{"compound": "Ti(OMe)4 adsorbed on bare TiN(100)", "system": "associative (non-dissociative) adsorption at 0.86 nm⁻²", "method": "r²SCAN+rVV10", "Bader charge on the adsorbate (net, positive for electron loss) [e]": -0.74, "ΔΦ_ads [eV]": -0.40}
{"compound": "TiCl4 on unpassivated, bare Ni(100)", "system": "associative (non-dissociative) adsorption at 1.04 nm⁻²", "method": "r²SCAN+rVV10", "Bader charge on the adsorbate (net, positive for electron loss) [e]": -0.84, "ΔΦ_ads [eV]": -0.40, "modulus of the adsorbate's Hirshfeld-projected spin magnetic moment [Bohr magnetons]": 0.12}
{"compound": "SiN(CH3)2 adsorbate on Mo(111)", "method": "rev-vdW-DF2", "Bader charge on the adsorbate (net) [e]": -0.51, "adsorption-induced work function change at a coverage of one adsorbate per 1.2 nm² [eV]": -0.42, "highest harmonic wavenumber of the adsorbate [cm-1]": 2981}
{"compound": "CCHC(C)CHCCHC adsorbate on Ru(10-11)", "method": "rev-vdW-DF2", "Bader charge on the adsorbate (net) [e]": -1.93, "adsorption-induced work function change at a coverage of one adsorbate per 0.93 nm² [eV]": -0.61, "highest harmonic wavenumber of the adsorbate [cm-1]": 3032}
{"compound": "GeCl4 adsorbate on the (101) surface of α-cristobalite SiO2 with a single silanol coverage of 4.9 per nm²", "system": "associative (non-dissociative) adsorption at 0.61 nm⁻²", "method": "r²SCAN+rVV10", "Bader charge on the adsorbate (net, positive for electron loss) [e]": 0.01, "adsorption-induced vacuum level shift [eV]": 0.03}
{"compound": "Si2H6 on the monoclinic HfO2(-111) facet, hydroxylated with 2.3 terminal and 2.3 bridging OH per nm² and carrying 2.3 H2O per nm²", "system": "associative (non-dissociative) adsorption at 0.76 nm⁻²", "method": "r²SCAN+rVV10", "remark": "some Bader basins are ill defined", "Bader charge on the adsorbate (net, positive for electron loss) [e]": 0.03}
{"compound": "NH3 adsorbed on α-Al2O3(0001) fluorinated to 5.1 terminal (μ1) F and 5.1 bridging F per nm²", "system": "associative (non-dissociative) adsorption at 0.73 nm⁻²", "method": "r²SCAN+rVV10", "remark": "a bond of the surface opens", "Bader charge on the adsorbate (net, positive for electron loss) [e]": 0.05, "adsorption-induced vacuum level shift [eV]": -1.10}
{"compound": "hexane adsorbed on bare Cu(111)", "system": "coverage 0.67 per nm², intact", "method": "r²SCAN+rVV10", "Bader charge on the adsorbate (net, positive for electron loss) [e]": -0.06, "ΔΦ_ads [eV]": -0.44}
{"compound": "CH2 adsorbate on Rh(111)", "method": "rev-vdW-DF2", "Bader charge on the adsorbate (net) [e]": -0.26, "adsorption-induced work function change at a coverage of one adsorbate per 1.01 nm² [eV]": -0.28, "highest harmonic wavenumber of the adsorbate [cm-1]": 2955}
{"compound": "CHC on Si-terminated MnP-type RhSi(011), axes b < a < c", "method": "rev-vdW-DF2", "Bader charge on the adsorbate (net) [e]": -1.68, "adsorption-induced work function change at a coverage of one adsorbate per 1.58 nm² [eV]": -0.09, "highest harmonic wavenumber of the adsorbate [cm-1]": 3058}
{"compound": "SiF4 on a (2×1)-O overlayer at threefold hollows on W(110), θ_O = 1/2 ML", "system": "associative (non-dissociative) adsorption at 0.88 nm⁻²", "method": "r²SCAN+rVV10", "Bader charge on the adsorbate (net, positive for electron loss) [e]": -0.03, "ΔΦ_ads [eV]": 0.08}
{"compound": "dicobalt hexacarbonyl tert-butylacetylene adsorbed on a free sheet of graphene", "system": "associative (non-dissociative) adsorption at 0.77 nm⁻²", "method": "r²SCAN+rVV10", "Bader charge on the adsorbate (net, positive for electron loss) [e]": -0.03, "ΔΦ_ads [eV]": 0.27}
{"compound": "Rh(PF3)4 adsorbed on Al/Rh-terminated RhAl(110)", "method": "rev-vdW-DF2", "Bader charge on the adsorbate (net) [e]": -0.89, "adsorption-induced work function change at a coverage of one adsorbate per 1.77 nm² [eV]": 0.36, "highest harmonic wavenumber of the adsorbate [cm-1]": 855}
{"compound": "Al(N(CH3)2)3I on Al-terminated Al3Ta(110)", "method": "rev-vdW-DF2", "Bader charge on the adsorbate (net) [e]": -1.18, "adsorption-induced work function change at a coverage of one adsorbate per 1.86 nm² [eV]": -0.05, "highest harmonic wavenumber of the adsorbate [cm-1]": 3068}
{"compound": "CH3C(N)NCH(CH)CH2(ads) on CoAl(110) with Al/Co termination", "method": "rev-vdW-DF2", "Bader charge on the adsorbate (net) [e]": -2.62, "adsorption-induced work function change at a coverage of one adsorbate per 0.91 nm² [eV]": -1.09, "highest harmonic wavenumber of the adsorbate [cm-1]": 3058}
{"compound": "adsorbed cyclo[CCHCHCHCH] on the Si-terminated CoSi2(111) surface", "method": "rev-vdW-DF2", "Bader charge on the adsorbate (net) [e]": -1.07, "adsorption-induced work function change at a coverage of one adsorbate per 1.12 nm² [eV]": -0.59, "highest harmonic wavenumber of the adsorbate [cm-1]": 3133}
{"compound": "Ti(N(CH3)2)4 adsorbed on Si-terminated C54-TiSi2(111) precovered with 8.8 Si per nm²", "system": "supercell area of 1.82 nm²", "method": "rev-vdW-DF2", "remark": "the search may have missed a lower arrangement of the layer", "Bader charge on the adsorbate (net) [e]": -0.09, "work-function difference between the surface with and without the adsorbate [eV]": -1.03, "highest harmonic wavenumber of the adsorbate [cm-1]": 3026}
{"compound": "SiH2Cl adsorbate on NiSi2(111), Si-terminated", "method": "rev-vdW-DF2", "Bader charge on the adsorbate (net) [e]": -0.02, "adsorption-induced work function change at a coverage of one adsorbate per 1.15 nm² [eV]": 0.14, "highest harmonic wavenumber of the adsorbate [cm-1]": 2148}
{"compound": "CH2CH2CH2CH2CH2CH ring adsorbed on Ir(111)", "method": "rev-vdW-DF2", "Bader charge on the adsorbate (net) [e]": 0.02, "adsorption-induced work function change at a coverage of one adsorbate per 1.03 nm² [eV]": -1.01, "highest harmonic wavenumber of the adsorbate [cm-1]": 2970}
{"compound": "Ta(NMe2)5 adsorbed on bare anatase TiO2(101)", "system": "associative (non-dissociative) adsorption at 0.52 nm⁻²", "method": "r²SCAN+rVV10", "Bader charge on the adsorbate (net, positive for electron loss) [e]": 0.25, "adsorption-induced vacuum level shift [eV]": -0.77}
{"compound": "B2H6 adsorbed on bare Si(100), with buckled dimers (p(2×2))", "system": "coverage 0.85 per nm², intact", "method": "r²SCAN+rVV10", "remark": "at best metastable, as a reacted form is lower in r2SCAN+rVV10", "Bader charge on the adsorbate (net, positive for electron loss) [e]": -0.04, "adsorption-induced vacuum level shift [eV]": -0.37}
{"compound": "CHF3 adsorbed on bare Cu2O(111)", "system": "coverage 0.81 per nm², intact", "method": "r²SCAN+rVV10", "remark": "the surface is metastable, as it has a lower form", "Bader charge on the adsorbate (net, positive for electron loss) [e]": -0.04, "adsorption-induced vacuum level shift [eV]": -0.04}
{"compound": "MeOH adsorbed on hydroxylated bixbyite In2O3(111), with 3.4 bridging OH per nm²", "system": "associative (non-dissociative) adsorption at 0.56 nm⁻²", "method": "r²SCAN+rVV10", "Bader charge on the adsorbate (net, positive for electron loss) [e]": 0.01, "adsorption-induced vacuum level shift [eV]": -0.15}
{"compound": "Ta(N(CH3)2)2(NH3) adsorbed on N-terminated ε-TaN(10-11)", "method": "rev-vdW-DF2", "Bader charge on the adsorbate (net) [e]": 0.06, "adsorption-induced work function change at a coverage of one adsorbate per 1.12 nm² [eV]": -1.51, "highest harmonic wavenumber of the adsorbate [cm-1]": 3398}
{"compound": "SiH3(NiPr2) adsorbed on β-Si3N4(0001) with 6.0 F and 6.0 NH per nm²", "system": "coverage 0.67 per nm², intact", "method": "r²SCAN+rVV10", "Bader charge on the adsorbate (net, positive for electron loss) [e]": 0.04, "adsorption-induced vacuum level shift [eV]": -0.21}
{"compound": "N(CH3)2(ads) on NiAl(110) with Al/Ni termination", "method": "rev-vdW-DF2", "Bader charge on the adsorbate (net) [e]": -0.86, "adsorption-induced work function change at a coverage of one adsorbate per 0.94 nm² [eV]": -0.64, "highest harmonic wavenumber of the adsorbate [cm-1]": 2958}
{"compound": "CH3N(CH3)CH2CHN(CH3)CH3–NiSi(010) adsorption system (nickel/silicon surface termination, Miller indices in the b < a < c setting)", "method": "rev-vdW-DF2", "Bader charge on the adsorbate (net) [e]": -0.72, "adsorption-induced work function change at a coverage of one adsorbate per 1.16 nm² [eV]": -1.87, "highest harmonic wavenumber of the adsorbate [cm-1]": 3032}
{"compound": "SiMe3(OH) adsorbed on bare Co(0001)", "system": "associative (non-dissociative) adsorption at 1.19 nm⁻²", "method": "r²SCAN+rVV10", "Bader charge on the adsorbate (net, positive for electron loss) [e]": -0.02, "ΔΦ_ads [eV]": -1.26, "modulus of the adsorbate's Hirshfeld-projected spin magnetic moment [Bohr magnetons]": 0.05}
{"compound": "Al(CH3CH(CH2)CH3)(acac) adsorbed on Al/Ir-terminated IrAl(110)", "system": "acac: acetylacetonate", "method": "rev-vdW-DF2", "Bader charge on the adsorbate (net) [e]": -0.48, "adsorption-induced work function change at a coverage of one adsorbate per 1.79 nm² [eV]": -0.50, "highest harmonic wavenumber of the adsorbate [cm-1]": 3030}
{"compound": "SiCH3 adsorbed on Si-terminated ZrSi2(021) (axes c < a < b)", "method": "rev-vdW-DF2", "Bader charge on the adsorbate (net) [e]": -0.10, "adsorption-induced work function change at a coverage of one adsorbate per 0.92 nm² [eV]": -0.51, "highest harmonic wavenumber of the adsorbate [cm-1]": 3025}
{"compound": "cyclo[C(CH3)CH2CH2CHCH] adsorbate on PtSi(011) with Si termination (axes b < a < c)", "method": "rev-vdW-DF2", "Bader charge on the adsorbate (net) [e]": -1.15, "adsorption-induced work function change at a coverage of one adsorbate per 1.58 nm² [eV]": -0.48, "highest harmonic wavenumber of the adsorbate [cm-1]": 3000}
{"compound": "Si-terminated MoSi2(10-11) slab (hexagonal bulk structure) with CHCHCHCHCH adsorbed", "method": "rev-vdW-DF2", "Bader charge on the adsorbate (net) [e]": -2.08, "adsorption-induced work function change at a coverage of one adsorbate per 1.07 nm² [eV]": -0.66, "highest harmonic wavenumber of the adsorbate [cm-1]": 3083}